Simulation summary

| Crystal | Symmetry | System | Functional | Result | expt. |
|---|---|---|---|---|---|
| Ba2GeRh2Si5 | Amm2, no. 38 | - | r²SCAN | mass density 5.847 g/cm3; mean NN distance 2.621 angstrom; a 6.181 angstrom; b-axis lattice constant 6.178 angstrom; c-axis lattice parameter 10.31 angstrom; average distance between Ge and its 4 nearest neighbours 2.726 angstrom | - |
| Ge3Pd3Ti2W | Amm2, no. 38 | - | r²SCAN | mass density 9.796 g/cm3; mean NN distance 2.537 angstrom; a 3.769 angstrom; b-axis lattice constant 11.20 angstrom; c-axis lattice parameter 6.558 angstrom; average distance from the W site to its 11 nearest neighbors 2.851 angstrom | - |
| Au4CaSb2 | R-3m, no. 166 | - | r²SCAN | mass density 11.20 g/cm3; mean NN distance 2.796 angstrom; a 4.694 angstrom; c-axis lattice parameter 24.98 angstrom; Au-site bond distance averaged over the first neighbor shell 3.192 angstrom | - |
| BaGaGe | P-6m2, no. 187 | - | r²SCAN | mass density 5.580 g/cm3; mean NN distance 2.859 angstrom; a 4.327 angstrom; c-axis lattice parameter 5.133 angstrom; average distance from the Ga site to its 3 nearest neighbors 2.498 angstrom | - |
| KCu3Se2 | P-3m1 | - | r²SCAN | mass density 4.227 g/cm3; mean NN distance 2.474 angstrom; a 5.197 angstrom | - |
| FeSi-type MnSi | - | +2.25% biaxial strain in the (001) plane | r²SCAN | mass density 5.643 g/cm3; mean NN distance 2.341 angstrom; shortest Si–neighbor distance in the first coordination shell 2.341 angstrom; distance from silicon to the furthest atom in its first coordination sphere 2.877 angstrom; lattice strain perpendicular to the (001) planes -1.191 % | unstrained MnSi (FeSi type, P213): density 5.815 g/cm³ |
| HfOsCoGa | F-43m | - | r²SCAN | mass density 14.22 g/cm3; mean NN distance 2.662 angstrom; a 6.148 angstrom; average distance from the Os site to its 8 nearest neighbors 2.662 angstrom | - |
| HfAuCu4 | F-43m | +2% biaxial strain in the (001) plane | r²SCAN | mass density 12.52 g/cm3; mean NN distance 2.563 angstrom; shortest Au–neighbor distance in the first coordination shell 2.819 angstrom; distance from gold to the furthest atom in its first coordination sphere 3.006 angstrom; lattice strain perpendicular to the (001) planes -1.774 % | - |
| LaFBrI | R3m | - | HSE06+D3 | mass density 5.085 g/cm3; mean NN distance 2.834 angstrom; a 4.246 angstrom; c-axis lattice parameter 22.88 angstrom; average distance from the La site to its 3 nearest neighbors 2.452 angstrom | - |
| Al2Ga2N5Sc | R3m, no. 160 | - | r²SCAN | mass density 4.423 g/cm3; mean NN distance 1.932 angstrom; a 3.190 angstrom; c-axis lattice parameter 39.42 angstrom; average distance from the Sc site to its 4 nearest neighbors 2.045 angstrom | - |
| TaRhFe | P63/mmc | - | r²SCAN | mass density 13.73 g/cm3; mean NN distance 2.511 angstrom; a 4.245 angstrom; c-axis lattice parameter 5.264 angstrom; average distance from the Fe site to its 11 nearest neighbors 2.664 angstrom | - |
| Se | Cmcm, no. 63 | - | r2SCAN+D3(BJ) | mass density 4.498 g/cm3; mean NN distance 2.160 angstrom; a 10.03 angstrom; b-axis lattice constant 5.556 angstrom; c-axis lattice parameter 4.187 angstrom; Se-site bond distance averaged over the first neighbor shell 2.160 angstrom | Se (grey, P3121): density 4810 kg/m³ |
| Hg2MgSe3 | P63mc, no. 186 | - | r²SCAN | mass density 6.437 g/cm3; mean NN distance 2.631 angstrom; a 4.325 angstrom; c-axis lattice parameter 21.10 angstrom; average distance from the Hg site to its 4 nearest neighbors 2.670 angstrom | - |
| Zr2Te3SeCl4 | Cm | - | r2SCAN+D3(BJ) | mass density 4.659 g/cm3; mean NN distance 2.573 angstrom; a 6.611 angstrom; b-axis lattice constant 12.61 angstrom; c-axis lattice parameter 7.316 angstrom; β (conventional cell) 113.3 degrees | - |
| MgTaZr2 | Cmmm, no. 65 | - | r²SCAN | mass density 7.445 g/cm3; mean NN distance 2.949 angstrom; a 3.778 angstrom; b-axis lattice constant 4.659 angstrom; c-axis lattice parameter 9.823 angstrom; average distance from the Zr site to its 12 nearest neighbors 3.163 angstrom | - |
| GePbSi4 | P3m1, no. 156 | - | r²SCAN | mass density 4.634 g/cm3; mean NN distance 2.421 angstrom; a 4.035 angstrom; c-axis lattice parameter 9.967 angstrom; average distance from the Pb site to its 4 nearest neighbors 2.589 angstrom | - |
| Cd2Hg2SSe2Te | Amm2, no. 38 | - | GGA-PBEsol | mass density 6.755 g/cm3; mean NN distance 2.612 angstrom; a 4.348 angstrom; b-axis lattice constant 8.719 angstrom; c-axis lattice parameter 12.24 angstrom; average distance from the Hg site to its 4 nearest neighbors 2.675 angstrom | - |
| AuBPAs | Pmm2 | - | r²SCAN | mass density 7.948 g/cm3; mean NN distance 2.089 angstrom; a 3.206 angstrom; b-axis lattice constant 3.371 angstrom; c-axis lattice parameter 6.063 angstrom; average distance from the Au site to its 4 nearest neighbors 2.499 angstrom | - |
| LaPd5Sn2 | I4/mmm, no. 139 | - | GGA-PBEsol | mass density 10.50 g/cm3; mean NN distance 2.870 angstrom; a 6.916 angstrom; c-axis lattice parameter 6.007 angstrom; average distance between Pd and its 12 nearest neighbours 2.990 angstrom; average distance between La and its 12 nearest neighbours 2.990 angstrom | - |
| Pt3Te2 | R32, no. 155 | - | r²SCAN | mass density 13.13 g/cm3; mean NN distance 2.659 angstrom; a 6.762 angstrom; c-axis lattice parameter 8.054 angstrom; average distance from the Pt site to its 8 nearest neighbors 2.781 angstrom | - |
| Hg2Mg3O6Zn | Pm, no. 6 | - | HSE | mass density 7.394 g/cm3; mean NN distance 2.037 angstrom; a 5.411 angstrom; b-axis lattice constant 3.125 angstrom; c-axis lattice parameter 8.632 angstrom; β (conventional cell) 102.1 degrees | - |
| GeSi3 | P-6m2, no. 187 | - | r²SCAN | mass density 3.144 g/cm3; mean NN distance 2.369 angstrom; a 3.868 angstrom; c-axis lattice parameter 12.79 angstrom; average distance from the Ge site to its 4 nearest neighbors 2.391 angstrom | - |
| HfPd2 | Fddd, no. 70 | - | r²SCAN | mass density 12.97 g/cm3; mean NN distance 2.762 angstrom; a 5.012 angstrom; b-axis lattice constant 8.469 angstrom; c-axis lattice parameter 9.440 angstrom; average distance from the Hf site to its 10 nearest neighbors 2.820 angstrom | - |
| La2Pt2Hg | Immm | - | GGA-PBEsol | mass density 12.42 g/cm3; mean NN distance 2.846 angstrom; a 4.720 angstrom; b-axis lattice constant 5.935 angstrom; c-axis lattice parameter 8.288 angstrom; average distance from the Hg site to its 4 nearest neighbors 2.856 angstrom | - |